{"compound": "Ge6SSe4Te", "space_group": "No. 1", "system": "neutral Ge vacancy (site 6 of 6), 24-atom simulation cell, with respect to the elemental phases", "method": "DFT-LDA", "remark": "doubtful: it includes the strain energy of another functional's geometry", "formation energy [eV]": 0.60}
{"compound": "YRh2Pt", "space_group": "C2/m", "system": "neutral Y vacancy (20-fold site), 36-atom cell, from the pure elements", "method": "DFT (PBEsol)", "formation energy [eV]": 5.91}
{"compound": "TaMo4Si3", "space_group": "No. 15", "system": "neutral Si vacancy (next to 8 Mo and 2 Ta), 32-atom simulation cell, with respect to the elemental phases", "method": "optB88-vdW", "remark": "doubtful: it includes the strain energy of another functional's geometry", "formation energy [eV]": 2.53}
{"compound": "Mn6Ga5", "space_group": "No. 194", "system": "neutral H interstitial, 44-site supercell, μ_Ga at the Ga-rich limit", "method": "r2SCAN+rVV10", "remark": "doubtful: it includes the strain energy of another functional's geometry", "formation energy [eV]": 0.34}
{"compound": "Hf6TiN7", "space_group": "R-3", "system": "neutral Ti-on-Hf antisite, 28-atom cell, from the pure elements", "method": "DFT (PBEsol)", "formation energy [eV]": 0.04}
{"compound": "ordered In0.25Ga0.75Se0.75S0.25", "space_group": "No. 160", "system": "neutral Ga vacancy (next to 1 Ga and 3 Se), 32-atom simulation cell, with respect to the elemental phases", "method": "r2SCAN+rVV10", "formation energy [eV]": 3.17}
{"compound": "Sc2IrCu", "space_group": "P4/mmm", "system": "neutral Cu vacancy, 32-atom cell, from the pure elements", "method": "DFT (PBEsol)", "formation energy [eV]": 0.77}
{"compound": "Mo4Cr5", "space_group": "No. 139", "system": "neutral Mo vacancy, 27-site supercell, μ_Mo at the Mo-rich limit", "method": "SG4", "remark": "doubtful: it includes the strain energy of another functional's geometry", "formation energy [eV]": 3.15}
{"compound": "Pd12Ag3Cu", "space_group": "P4/mmm", "system": "neutral Ag vacancy (site 2 of 2), 32-atom cell, from the pure elements", "method": "DFT (PBEsol)", "formation energy [eV]": 1.63}
{"compound": "Ba6PdAu2Ag", "space_group": "No. 146", "system": "neutral Au vacancy (next to 6 Ba and 1 Pd), 30-atom simulation cell, with respect to the elemental phases", "method": "DFT (PBEsol)", "formation energy [eV]": 1.22}
{"compound": "Ga5Al3As2Sb6", "space_group": "Pm", "system": "neutral Ga-on-Sb antisite (site 6 of 6), 32-atom cell, from the pure elements", "method": "r2SCAN meta-GGA", "remark": "doubtful", "formation energy [eV]": 1.27}
{"compound": "CsAuCdSe2", "space_group": "No. 12", "system": "neutral antisite Au on the Cd sublattice, 30-atom simulation cell, with respect to the elemental phases", "method": "r2SCAN+D4", "formation energy [eV]": 2.29}
{"compound": "Tl2SnO3", "space_group": "No. 62", "system": "neutral Tl vacancy (4-fold site), 48-atom simulation cell, with respect to the elemental phases", "method": "r2SCAN meta-GGA", "formation energy [eV]": 1.67}
{"compound": "Cd5Hg2Se7", "space_group": "P1", "system": "neutral Cd vacancy (site 2 of 5), 28-atom cell, from the pure elements", "method": "SevenNet-0 (machine-learned potential)", "formation energy [eV]": 2.34}
{"compound": "Te3Se4", "space_group": "No. 12", "system": "neutral antisite Se on the Te sublattice (site 1 of 2), 35-site supercell, μ_Te at the Te-rich limit", "method": "rVV10", "formation energy [eV]": 0.04}
{"compound": "Cd5Zn5S8Se2", "space_group": "Cm", "system": "neutral S vacancy (site 4 of 8), 40-atom cell, from the pure elements", "method": "SOGGA", "remark": "doubtful: it includes the strain energy of another functional's geometry", "formation energy [eV]": 2.73}